With BEEF-vdW, we obtain for WIrRh2 in No. 63 a mean atomic volume of 14.6 Å3/atom.